Simulation summary

We ran ωB97X-D3(BJ) on gaseous GeMeCl3 (name: trichloro(methyl)germane) and found that its zero-point vibrational energy is 1.131 eV, its min. harmonic vib. freq. is 124 1/cm and its maximum harmonic wavenumber ν̃_max is 3187 1/cm. We ran r2SCAN+rVV10 on the removal of one surface atom as SiH2(g) on H-adsorbed Si(100) (θ = 10.2 H/nm², clean starting surface: p(2×2), buckled dimers) (surface unit cell of 1.18 nm²) (remark: not checked against measurements; a rebuilt layer, which a real surface needn't reach; an upper bound) and found that its energy cost of removal at the easiest site found, with any ligands abstracted from the surface is 4.84 eV.